Calculated properties

Q: What does WC give for Ni$_{3}$Te$_{2}$(1 0 0) (P2$_{1}$/m, no. 11) (slab thickness = 12.2 Å)?
A: The density of states within about 0.2 eV of the Fermi level is 1.000 states/eV per atom.

Q: What does PBE+D3(BJ) give for the (11-20) surface of Si2CGe (R3m) (5.1 Å film)?
A: The density of states within about 0.2 eV of the Fermi level is 0.299 states/eV per atom.

Q: What does DFT (LDA) give for CuAl$_{4}$ (Immm, no. 71)?
A: The density of states within about 0.2 eV of the Fermi level is 0.387 states/eV per atom.

Task: estimate the DFT (LDA) result for B1 GeC.
Answer: density of states within about 0.2 eV of the Fermi level 0.428 states/eV per atom and mean Fermi velocity 6.998 10⁵ m/s

Q: What does DFT (LDA) give for hexagonal FeTe?
A: The density of states within about 0.2 eV of the Fermi level is 1.098 states/eV per atom, the spin polarisation near the Fermi level is -40.63 % and the largest spin moment on one atom is 2.002 μB.
Experiment gives FeTe (P4/nmm) an ordered moment of 2 μB (for Fe, approximate, slightly off-stoichiometric).

Task: estimate the DFT-PBEsol result for a (10-10) film of ScCuSi (approximately 11 Å thick, indexed in the ordered unit cell, with Cd on the outermost Sc sites).
Answer: density of states within about 0.2 eV of the Fermi level 0.509 states/eV per atom

Q: What does DFT-PBEsol give for Ti$_{4}$Al$_{2}$CN (P$\bar{3}$m1, no. 164)?
A: The density of states within about 0.2 eV of the Fermi level is 0.441 states/eV per atom.

Task: estimate the PBE+D3(BJ) result for a sheet of Al$_{2}$PbGeI$_{2}$ (P3m1, no. 156) (1 ML).
Answer: density of states within about 0.2 eV of the Fermi level 0.335 states/eV per atom

Task: estimate the DFT-PBEsol result for CoCrSi$_{2}$(0 0 1) (P2$_{1}$, no. 4) (slab thickness = 13.6 Å).
Answer: density of states within about 0.2 eV of the Fermi level 0.683 states/eV per atom, spin polarisation near the Fermi level -21.33 % and largest spin moment on one atom 2.480 μB

Q: What does DFT-r2SCAN give for the (001) surface of AgAl (I41/amd) (10.5 Å film) (remark: doubtful)?
A: The density of states within about 0.2 eV of the Fermi level is 0.374 states/eV per atom.

Q: What does DFT-PBEsol give for a (0001) film of In (thickness ≈ 14 Å, Ag substituted for the outermost In) (remark: doubtful)?
A: The density of states within about 0.2 eV of the Fermi level is 0.328 states/eV per atom.

Q: What does DFT-r2SCAN give for Cr$_{3}$Si(1 1 0) (Fm$\bar{3}$m, no. 225) (slab thickness = 6.0 Å) (remark: doubtful)?
A: The density of states within about 0.2 eV of the Fermi level is 0.642 states/eV per atom, the spin polarisation near the Fermi level is 24.38 % and the largest spin moment on one atom is 2.728 μB.

Q: What does DFT-r2SCAN give for a sheet of ZrSeTe (P3m1, no. 156) (3-layer)?
A: The density of states within about 0.2 eV of the Fermi level is 0.180 states/eV per atom.

Task: estimate the DFT-PBE result for B2 HfRu(1 1 0) (Pm$\bar{3}$m, no. 221) (slab thickness = 11.5 Å).
Answer: density of states within about 0.2 eV of the Fermi level 0.607 states/eV per atom

Task: estimate the rev-vdW-DF2 result for the (10-10) surface of MnCu (R-3m) (4.2 Å film) (remark: doubtful).
Answer: density of states within about 0.2 eV of the Fermi level 1.333 states/eV per atom

Task: estimate the DFT (LDA) result for NiCu$_{3}$ (Pmmm, no. 47) (remark: doubtful).
Answer: density of states within about 0.2 eV of the Fermi level 0.500 states/eV per atom

Q: What does DFT-PBE give for HfZrN$_{2}$ (P$\bar{6}$m2, no. 187)?
A: The density of states within about 0.2 eV of the Fermi level is 0.267 states/eV per atom.

Task: estimate the r2SCAN+D3(BJ) result for Cu2Al3 (R-3m).
Answer: density of states within about 0.2 eV of the Fermi level 0.300 states/eV per atom

Task: estimate the DFT-r2SCAN result for Y$_{2}$Al$_{3}$SnSi(0 1 0) (Cm, no. 8) (slab thickness = 8.2 Å).
Answer: density of states within about 0.2 eV of the Fermi level 0.483 states/eV per atom

Task: estimate the DFT (LDA) result for a sheet of PtNiSe2 (R3m) (2 layers).
Answer: density of states within about 0.2 eV of the Fermi level 0.591 states/eV per atom

Q: What does DFT-PBE give for the (100) NbHfO4 surface (Pmmn) (d_slab = 5.4 Å)?
A: The density of states within about 0.2 eV of the Fermi level is 0.311 states/eV per atom.

Task: estimate the DFT-r2SCAN result for SnSi$_{2}$CGe$_{2}$(1 0 0) (I$\bar{4}$m2, no. 119) (slab thickness = 7.3 Å) (remark: doubtful).
Answer: density of states within about 0.2 eV of the Fermi level 0.338 states/eV per atom

Q: What does r2SCAN+rVV10 give for BaHgPb (C2/m, no. 12) (remark: doubtful)?
A: The density of states within about 0.2 eV of the Fermi level is 0.183 states/eV per atom.

Task: estimate the DFT (LDA) result for the (11-20) surface of CdNiO2 (P3m1) (4.9 Å film).
Answer: density of states within about 0.2 eV of the Fermi level 0.461 states/eV per atom, spin polarisation near the Fermi level -91.75 % and largest spin moment on one atom 1.459 μB

Task: estimate the DFT-PBE result for dhcp Al(10$\bar{1}$1) (slab thickness = 7.8 Å).
Answer: density of states within about 0.2 eV of the Fermi level 0.436 states/eV per atom

Task: estimate the DFT-PBEsol result for NbVN$_{2}$ (P3m1, no. 156).
Answer: density of states within about 0.2 eV of the Fermi level 0.534 states/eV per atom and mean Fermi velocity 2.717 10⁵ m/s

Q: What does DFT-PBEsol give for rock-salt CdSe(1 1 0) (slab thickness = 12.0 Å)?
A: The density of states within about 0.2 eV of the Fermi level is 0.139 states/eV per atom.

Q: What does DFT (LDA) give for D022 TaAl$_{3}$(1 0 0) (I4/mmm, no. 139) (slab thickness = 7.7 Å)?
A: The density of states within about 0.2 eV of the Fermi level is 0.528 states/eV per atom.

Task: estimate the DFT-PBEsol result for TiTaCoAl$_{3}$ (Amm2, no. 38).
Answer: density of states within about 0.2 eV of the Fermi level 0.441 states/eV per atom

Q: What does DFT-PBE give for MnP-type PdSi(0 1 0) (Pnma, no. 62) (slab thickness = 6.9 Å)?
A: The density of states within about 0.2 eV of the Fermi level is 0.371 states/eV per atom.

Task: estimate the DFT-PBE result for gamma′-NbCo$_{3}$(1 1 1) (slab thickness = 8.3 Å).
Answer: density of states within about 0.2 eV of the Fermi level 1.579 states/eV per atom

Task: estimate the DFT-PBE result for Mn$_{3}$Sn(0001) (P6$_{3}$/mmc, no. 194) (slab thickness = 6.5 Å) (remark: doubtful).
Answer: density of states within about 0.2 eV of the Fermi level 1.217 states/eV per atom and spin polarisation near the Fermi level -10.39 %